| crystal | system | theory | remark | result |
|---|---|---|---|---|
| diamond(110) that is otherwise H-covered | reaction PH2* → PH* + H* (decomposition of an adsorbed fragment; the group's H moves to a surface C atom that is bonded to its site) at two bonded surface atoms (C-PH2 and bare C), 1.07 nm² cell | r²SCAN+rVV10 | charges from the smooth valence density | q_Bader(reacting C) at the TS -0.07 e; q_Bader(reacting P) at the TS 0.76 e; q_Bader(reacting H) at the TS -0.07 e |
| α-cristobalite SiO2(101) with 4.9 single silanols per nm² | reaction O-AlMeCl* + H → O-AlCl(CH2)* + H2 (hydrogen abstraction by a radical; following O-H* + AlMe2Cl → O-AlMeCl* + CH4; the grafted Al is bonded to one O and one OH of the surface), 1.63 nm² cell | r²SCAN+rVV10 | charges from the smooth valence density | q_Bader(reacting C) at the TS -0.81 e |
| uncovered Co(0001) surface | reaction CCTBA → CO* + C11H10Co2O5* (dissociative adsorption), 0.84 nm² cell | r²SCAN+rVV10 | crowded by its periodic images | net Bader charge of the reacting C atom at the saddle point 0.57 e |
| bare InP(110) | etch step CF3I(g) → CF3 (on 1 In) + I (on 1 P) (CF3I breaking its C-I bond), 1.47 nm² cell | r²SCAN+rVV10 | - | Bader charge of the reacting C at the TS 1.57 e; Bader charge of the reacting I at the TS -0.03 e |